## transfer of one CH3 group from adsorbed Al(Me-amd)(CH3)2 to the Al/Ni-terminated NiAl(110) surface to leave adsorbed Al(Me-amd)(CH3), Me-amd: N,N'-dimethylacetamidinate
rev-vdW-DF2 results
remark: this method puts whole depositions too far uphill
ΔE_rxn (species adsorbed separately): 0.05 eV

## gaseous CrF2, name: chromium difluoride
ωB97X-D3(BJ) results
ZPE: 0.090 eV

## (Ga, P) co-doped monoclinic HfO2 (P21/c) with 9.38% Ga and 9.38% P on the cation sites, fully relaxed, single Hf26Ga3P3O64 SQS
LDA results
average clamped static dielectric constant: 16.8
smallest principal component of the clamped static dielectric tensor: 14.6
intermediate principal static dielectric constant at constant strain: 16.3
maximum principal value of the clamped static dielectric tensor (constant strain): 19.4

## Ir(111) slab with a p(2×2) array of O adatoms in threefold fcc positions (¼ monolayer), surface Ir atom (bonded to H and 9 Ir; 1.2 Å below the adsorbate-free surface's top heavy atom) beside reacted HCl (split into Cl (on Ir) and H (on Ir)), at a coverage of 0.98/nm²
r²SCAN ΔSCF on r²SCAN+rVV10 geometries results
remark: other products may be lower
Ir 4f7/2 binding energy (referenced to the Fermi level, calibrated to one measured line): 60.41 eV
ΔBE(Ir 4f7/2) vs. the substrate peak: -0.40 eV
initial-state contribution to the substrate-referenced iridium 4f7/2 binding-energy shift: -0.60 eV
final-state (screening) contribution to the Ir 4f7/2 binding energy shift from the substrate line: 0.20 eV

## planar-constrained hexagonal h-AlN with 33.3% of the cations replaced by Ga, fully relaxed, single Al32Ga16N48 SQS
r²SCAN+rVV10 results
a-axis lattice constant: 3.294 angstrom
unit-cell edge c: 4.316 angstrom

## HCl-covered hydroxylated anatase TiO2(001) (terminal OH density 4.7 nm⁻², HCl coverage 6.2 nm⁻²), 1.28 nm² slab cell
r²SCAN+rVV10 results
number of broken back bonds per cell: 0.0

## arsenic-doped 4H-SiC (P6_3mc) containing 1.3×10²¹ cm⁻³ of substitutional As_Si (2.78% of that sublattice), ordered neutral k-site dopants, 4 C neighbors, undoped-host lattice (r2SCAN), site sym. 3m, w/o SOC
r²SCAN results
remark: not checked against measurements; another form is close in energy, and other methods may prefer it
doped-to-undoped band velocity ratio at the Fermi surface, corrected for supercell band folding: 0.97
spectral weight of the unfolded band at the Fermi surface: 93 %
contribution of arsenic orbitals to the band on the Fermi surface (FS): 6.8 %
projected weight of the undoped band on the atom to be replaced, at the Fermi surface: 1.9 %

## CH3CCH2 adsorbed on Co(0001)
optB88-vdW//rev-vdW-DF2 results
remark: the same calculation in rev-vdW-DF2 missed its lab check; some starts fell apart, so it may be short-lived
formation energy relative to CH4(g) and H2(g): 2.39 eV

## CH3OH adsorbed on Ru(0001) precovered with 1.9 (Cp) per nm², 1.59 nm² cell
rev-vdW-DF2 results
net Bader charge of the adsorbate: -0.02 e
adsorption-induced work function change: -0.24 eV
ω_max of the adsorbate (harmonic): 3428 cm-1

## Rh at an Ta site in a-Ta50N32O18, arithmetic mean over sites
PBEsol on r²SCAN geometries results
remark: not checked against measurements; a learned potential made the glass
substitution energy with bulk Rh and bulk Ta as reference states: 0.82 eV

## gas-phase electron-impact dissociative ionization TaF5(C2H4) + e⁻ → C2H4⁺ + TaF5 + 2e⁻
B2GP-PLYP-D3(BJ)//ωB97X-D3(BJ) results
remark: not checked against measurements
minimum energy thermochemically required for the reaction at 0 K: 10.75 eV

## a free-standing (112) film of 8 cation layers cut from tetragonal (P42/nmc) ZrO2, indexed on a 3.6 × 3.6 × 5.2 Å cell, 2×1 cell, bare
r²SCAN+rVV10 results
remark: not checked against measurements; it may have no barrier to the lower form; only metastable
surface stress along the 10.17 Å cell edge (tensile positive): -2.32 N/m
in-plane surface stress normal to the 10.17 Å lattice vector (positive = tensile): 5.27 N/m
absolute shear surface stress along the 10.17 Å lattice vector: 0.72 N/m

## gas-phase reaction AlMe2Cl → AlMe2 + Cl
ωB97M-V//PBE0-D3(BJ) results
remark: not checked against measurements
DH_298 (bond dissociation enthalpy): 522.2 kJ mol⁻¹
ΔG_r at 298 K and 1 bar: 484 kJ mol⁻¹
ΔG_r at 500 K and 1 bar: 458 kJ mol⁻¹
ΔG_r at 700 K and 1 bar: 432 kJ mol⁻¹

## gaseous Mo(CO)2(PMe3), name: dicarbonyl(trimethylphosphine)molybdenum
ωB97X-D3(BJ) results
net Hirshfeld charge on the Mo atom: 0.35 e
Hirshfeld charge on each CO ligand: -0.26 e
Hirshfeld charge on the trimethylphosphine ligand: 0.17 e

## AlN(10-10), with one NH2 on each top Al and one H on each top N, after adsorbing 8.6 HCl per nm², 0.93 nm² slab cell
r²SCAN+rVV10 results
valence band maximum of the slab's upper half relative to vacuum: -6.50 eV
local LUMO energy in the slab's upper half (vacuum level as zero): -2.41 eV

## gas-phase dissociative electron attachment e⁻ + SiMe(OEt)2 → Si(OEt)2 + CH3⁻
ωB97M-V//ωB97X-D3(BJ) results
remark: not checked against measurements
minimum energy thermochemically required for the reaction at 0 K: 1.52 eV